We ran r2SCAN+rVV10 shifted to the HSE06 gap on monoclinic Ba₂SiSe₄ (P2₁/m, no. 11) and found that its refractive index at long wavelengths is 2.32, its electronic permittivity is 5.36, its refractive index at 589 nm is 2.43, its birefringence at long wavelengths is 0.052, its birefringence at 589 nm is 0.060 and its Abbe number is 15.
When Ra3Te2Se (P-3m1) is calculated with r2SCAN+rVV10 shifted to the HSE06 gap, the refractive index at long wavelengths is 2.25, the electronic permittivity is 5.07, the refractive index at 589 nm is 2.42, the birefringence at long wavelengths is 0.007, the birefringence at 589 nm is 0.006 and the Abbe number is 8.3.
When Eu(BH4)2 (Pbcn) is calculated with r2SCAN shifted to the HSE06 gap, the refractive index at long wavelengths is 1.70, the electronic permittivity is 2.90, the refractive index at 589 nm is 1.74, the birefringence at long wavelengths is 0.031, the birefringence at 589 nm is 0.036 and the Abbe number is 23.
When TlI3 (Pnma) is calculated with r2SCAN+rVV10 shifted to the HSE06 gap, the refractive index at long wavelengths is 2.69, the electronic permittivity is 7.26, the refractive index at 589 nm is 3.21, the birefringence at long wavelengths is 0.933, the birefringence at 589 nm is 1.607 and the onset of direct absorption at 1 per μm is 2.32 eV.
When monoclinic Tl₂In₂CrCl₆ (C2/m, no. 12) is calculated with r2SCAN+U+rVV10 shifted to the HSE06 gap, the refractive index at long wavelengths is 2.03, the electronic permittivity is 4.12, the refractive index at 589 nm is 2.12, the birefringence at long wavelengths is 0.080, the birefringence at 589 nm is 0.112 and the onset of direct absorption at 1 per μm is 2.55 eV.
We ran r2SCAN+rVV10 shifted to the HSE06 gap on C3H5N2NaO4S (P21/c) and found that its refractive index at long wavelengths is 1.64, its electronic permittivity is 2.70, its refractive index at 589 nm is 1.66, its birefringence at long wavelengths is 0.121, its birefringence at 589 nm is 0.131 and its Abbe number is 45.
We ran r2SCAN shifted to the HSE06 gap on orthorhombic KNbWO₆ (Ima2, no. 46) and found that its refractive index at long wavelengths is 2.03, its electronic permittivity is 4.14, its refractive index at 589 nm is 2.10, its birefringence at long wavelengths is 0.107, its birefringence at 589 nm is 0.126 and its Abbe number is 21.
We ran r2SCAN+U shifted to the HSE06 gap on hexagonal Mg₂Ni₃O₈ (P6₃mc, no. 186) and found that its refractive index at long wavelengths is 2.63, its electronic permittivity is 6.90, its refractive index at 589 nm is 3.01, its birefringence at long wavelengths is 0.234, its birefringence at 589 nm is 0.242 and its onset of direct absorption at 1 per μm is 2.29 eV.